DFT results

Compound	System	Functional	Refractive index at 589 nm, if that lies below the direct gap, on HSE06's bands	Birefringence at 589 nm, if that lies below the direct gap, on HSE06's bands
chalcopyrite BeSiN₂	wavelength: 589	HSE06 with independent particles, at 589 nm	2.03	0.001